First-principles data

compound	space group	case	functional	result
rutile magnesium fluoride	P4<sub>2</sub>/mnm	point defect Sr<sub>Mg</sub>	r²SCAN	QTAIM charge of the Sr atom with the defect in the 0 charge state 1.70 e
rhombohedral yttrium oxyfluoride	-	point defect Sr<sub>Y</sub>	r²SCAN	QTAIM charge of the Sr atom with the defect in the +1 charge state 1.65 e; QTAIM charge of the Sr atom with the defect in the -1 charge state 1.63 e